r2SCAN run on copper interstitial in amorphous Ru50Ti50, initially placed in the largest voids and relaxed, averaged over sites (remark: not checked against measurements; a learned potential made the glass; the glass settled further at some sites) finished: solution energy referenced to bulk Cu = 0.35 eV
r2SCAN run on WC [P-6m2], Ag on W's site, rich limits set by the pure elements or spontaneous vacancies, ignoring other compounds (remark: not checked against measurements) finished: solution energy of Ag under W-rich conditions, relative to bulk Ag = 5.84 eV, solution energy of Ag under C-rich conditions, relative to bulk Ag = 5.38 eV
optB86b-vdW on r2SCAN geometries run on CuAl2 (copper dialuminide) [I4/mcm], Mn-for-Cu substitution (remark: not checked against measurements) finished: solution energy of Mn relative to bulk Mn and bulk Cu = 0.33 eV
r2SCAN run on Zr [P63/mmc], N trapped at a vacancy, N next to 5 Zr, including the vacancy's formation, N taken from N2 gas (remark: not checked against measurements; a site further from the vacancy may bind it more) finished: solution energy without ZPE correction = -1.33 eV, E_sol (with ZPE) = -1.32 eV
r2SCAN+rVV10 on rescaled r2SCAN geometries run on Ti (titanium) [P63/mmc], C at a vacancy trap site, C coordination: 6 Ti, vacancy E_f included, reference state: C (diamond) (remark: not checked against measurements; a site further from the vacancy may bind it more) finished: solution energy without ZPE correction = 0.51 eV
r2SCAN+rVV10 run on amorphous HfSiO4 network, one H2O molecule, at the minimum-energy site of one simulation cell, centre 2.44 Å from the closest atom of the guest-free glass, closest contact H···O = 1.57 Å (remark: not checked against measurements; a learned potential made the glass; bonds of the glass change; for the intact gas, which may also react with the glass) finished: solution energy (relative to the free gas, negative if bound) = -1.37 eV, E_sol(with ZPE) − E_sol(without ZPE) = 0.11 eV
PBE0-D3(BJ) on r2SCAN+rVV10 geometries run on amorphous Si4O5N2 network, one N2 molecule, at the minimum-energy site of one simulation cell, centre 2.83 Å from the closest atom of the guest-free glass, closest contact N···O = 2.75 Å (remark: not checked against measurements; a learned potential made the glass) finished: solution energy (relative to the free gas, negative if bound) = -0.07 eV
r2SCAN+rVV10 on r2SCAN geometries run on interstitial Na in organosilicate glass (SiCOH) with a methyl-to-Si ratio of 1, q = 0, ensemble mean over amorphous models, lowest-energy site in each (remark: not checked against measurements; the glass is a bond-switching model) finished: solution energy referenced to bulk Na = 0.79 eV, solution energy relative to a free Na atom = -0.34 eV